Simulation summary

| crystal | space group | system | functional | remark | result |
|---|---|---|---|---|---|
| bare θ-TaN(0001), ending in Ta | - | Cl atom (bonded to 3 Ta of the surface) of reacted MoO2Cl2 (split into ClMo (on Ta), 2 × O (on Ta) and Cl (on Ta)), surface coverage 1.12 nm⁻² | RPBE ΔSCF on r2SCAN+rVV10 geometries | its lab check passed, but had no case like this; the surface is metastable, as it has a lower form; other products may be lower | Cl 2p3/2 core-level binding energy (CLBE, Fermi-level reference, aligned to one measured peak) 200.14 eV |
| reaction AlH3(N(CH3)3)* → AlH2(N(CH3)3)* + H* on Al-terminated Al3Ti(110) precovered with 17.9 Ti per nm² | - | 1.4 nm² of surface per periodic cell | RPBE//rev-vdW-DF2 | the program warned about an electronic state; an adsorbed state may be short-lived; it may split as it lands; the surface itself rearranges; the top lies below the separated reactants or products | activation barrier relative to the adsorbed reactant -0.02 eV |
| dissociation of adsorbed CHCHCCH into adsorbed CHCCH and CH on the (110) surface of tetragonal MoSi₂, Mo/Si-terminated | - | - | RPBE//rev-vdW-DF2 | not checked against measurements | reaction energy for separately adsorbed reactants and products -0.40 eV |
| quartz (SiO₂) | P3₂21, no. 154 | zirconium–aluminum defect pair (ZrSi–AlSi), 0 charge state, S = 1/2, symmetry close to C1 | PBEsol on HSE06 geometries | HSE06, which gave the structure, may spread the hole too far | sum of Al atomic spin populations -0.01 electrons; sum of O atomic spin populations 1.01 electrons; sum of Si atomic spin populations 0.00 electrons; sum of Zr atomic spin populations 0.00 electrons |
| baddeleyite (ZrO₂) | - | nitrogen–chlorine defect pair (NO–ClO), charge state +3, total spin 1/2, O sites with CN = 3 (avg. O–Zr 2.09 Å) and CN = 3 (avg. 2.09 Å), point group ≈ C1 | DD-PBE0 on HSE06 geometries | - | sum of Cl atomic spin populations 0.01 electrons; sum of N atomic spin populations 0.76 electrons; sum of O atomic spin populations 0.23 electrons; sum of Zr atomic spin populations 0.01 electrons |
| amorphous In-Ga-O with In:Ga = 3:1 | - | nearest metal to an H on metal at an O vacancy holding one H (charge -1; with two electrons trapped on metals) | DFT-r2SCAN | such values missed their lab check, which had only other elements; a learned potential made the glass; most sites may ionize in a larger cell; some sites aren't minima in HSE06; most sites are probably less stable than at charge +1 | absolute value of C_Q(¹¹⁵In), averaged over 7 In-occupied sites 298 MHz; smallest absolute ¹¹⁵In quadrupole coupling constant C_Q among 7 sites where the atom is In 77 MHz; largest ¹¹⁵In NMR quadrupolar coupling magnitude C_Q among 7 sites where the atom in question is indium 600 MHz; 1σ scatter of absolute ¹¹⁵In C_Q values over 7 sites occupied by In 167 MHz; average of abs(C_Q) for indium-115 over the 3 sites where it is bound to 4 O and 1 H 311 MHz; average of abs(C_Q) for indium-115 over the 4 sites where it is bound to 5 O and 1 H 288 MHz |
| the gas-phase protolysis MoI4 + HCOOH → Mo(HCOO)I3 + HI | - | - | PBE0-D3(BJ)//ωB97X-D3(BJ) | the same calculation in ωB97M-V missed its lab check on transition metals' reaction enthalpies | heat of reaction ΔH at 298 K 40.8 kJ/mol |
| F⁻-induced Ge-Ge bond breaking in Ge(OH)₂F-GeH₃ (a germanium cluster model) in water | - | 3 additional explicit water molecules, 1 M etchant, associative mechanism | r2SCAN-D4/SMD//B3LYP-D4 | this method missed its lab check | relative free energy ΔG of the bond-cleaved intermediate Int3 bearing a new group on the centre at 25 °C (separated reactants taken as zero) 96.5 kJ/mol; Gibbs free energy of the fourth transition state (2 H transfers) relative to the separated reactants at 25 °C 103.3 kJ/mol; relative Gibbs energy of the post-reaction complex (25 °C, separated reactants as zero) -11.3 kJ/mol |
| fluorinated anatase TiO₂(101) at an F density of 10.3 per nm² | - | reaction Ti* + F* + H(Me2amd)(g) → Ti(Me2amd)* + HF(g) (Me2amd = N,N'-dimethylacetamidinate) at a top Ti atom (originally bonded to 4 O and 2 F), simulation cell with a 1.16 nm² cross-section parallel to the surface | HSE06-D3(BJ)//r2SCAN+rVV10 | not checked against measurements | reaction energy of ligand uptake 0.22 eV |
| short-circuited SrRuO₃/PbTiO₃/SrRuO₃ (001) capacitor with a tetragonal P4mm film and SrO-terminated electrodes | - | N = 17 cation planes, TiO₂-ended film, epitaxially strained cubic perovskite SrRuO₃ electrodes, abrupt interfaces, one polar domain, 100% Nb on the outermost cation sites at the top interface, P down (away from the top interface) | PBEsol on r2SCAN+rVV10 geometries | not checked against measurements; sensitive to the k-mesh; carriers spilled into the film in r2SCAN+rVV10, so barriers and fields reflect a pinned band edge, not the interface; electrons in the film probably pin an interface's barrier; sensitive to spin in the reference capacitor; a band edge is near the Fermi level in r2SCAN+rVV10, so carriers may spill into the film in the reference capacitor | change in electron barrier height at the top interface relative to the stoichiometric interface -0.93 eV |
| Al occupying Mo sites at the coincidence-lattice interface of tetragonal MoSi₂(110) against Ti-terminated TiN(111) | - | areal solute density 1/0.71 nm⁻², commensurate 4:9 surface cells, θ = 0.1°, ε(TiN) = 0.9%, 0.6% | DFT-r2SCAN | not checked against measurements; an idealized interface, with no sites tried inside the TiN | energy of the solute at its most stable segregation site minus that on a substitutional site in bulk MoSi₂ -2.09 eV |
| short-circuited TiN(111)/AlN(0001)/TiN(111) capacitor with a wurtzite film and Ti-terminated electrodes | - | 8 cation planes thick, rock-salt TiN strained to fit the film, abrupt single-domain model, with 2/3 N added for each outermost cation at its top interface, polarized toward the top interface | r2SCAN+rVV10 | not checked against measurements | E_⊥ in the film (normal to the film plane, negative if opposing P) 4.8 MV/cm |